Calculations on an O atom (bonded to 4 In; 2.51 Å from the defect) at an O vacancy holding one H (charge +1; as H on metal; the missing O was bonded to 4 In; nearest metals In at 2.0 Å, In at 2.3 Å, In at 2.4 Å, In at 2.4 Å and In at 3.4 Å) in amorphous multicomponent oxide with In, Ga and Zn cations in a mole ratio of 3:1:2 with DFT-r2SCAN (remark: such values missed their lab check; a learned potential made the glass; the structure isn't a minimum in HSE06; includes a lasting rearrangement of the glass) yield a ¹⁷O QCC (C_Q) of 2.39 MHz and an EFG tensor asymmetry of 0.77. Calculations on an O atom (bonded to 1 In, 1 Ga and 1 Zn; 3.42 Å from the defect) at an O vacancy holding one H (charge +1; as H on metal; the missing O was bonded to 2 Ga and 1 Zn; nearest metals Ga at 1.8 Å, Ga at 1.9 Å, Zn at 2.6 Å, Zn at 3.0 Å and Zn at 3.2 Å) in low-density amorphous structure of InGaZnO₄ at 5.24 grams per cubic centimetre with HSE06 on r²SCAN geometries (remark: such values missed their lab check; a learned potential made the glass) yield a ¹⁷O QCC (C_Q) of 5.54 MHz. Calculations on an O atom (bonded to 4 In at 2.14 to 2.25 Å) in amorphous In₂O₃ (a-In₂O₃) (defect-free, quenched sample 3) with DFT-r2SCAN (remark: such values missed their lab check; a learned potential made the glass) yield a ¹⁷O QCC (C_Q) of 1.87 MHz and an EFG tensor asymmetry of 0.54. Calculations on an O atom (bonded to 1 In, 2 Ga and 1 Zn; 3.07 Å from the defect) at interstitial H (charge -1; as H on metal; nearest metals Zn at 1.6 Å, In at 2.3 Å, In at 2.6 Å, Ga at 3.4 Å and In at 3.6 Å) in amorphous multicomponent oxide with In, Ga and Zn cations in a mole ratio of 2:2:1 with LAK on r²SCAN geometries (remark: such values missed their lab check; a learned potential made the glass; usually not the lowest form at this charge) yield a ¹⁷O QCC (C_Q) of 2.98 MHz.